First-principles data

With DD-r2SCAN, we obtain for a native C interstitial (C_i) in 4H-carborundum (M_tot = 2 μ_B at q = 0, M_tot = 1 μ_B at q = -1, metastable state at q = -1) (remark: the spin is unsure; such values missed their lab check) a 0 K emission peak width (FWHM) for capture of a VBM hole by the -1 charge state of 0.43 eV.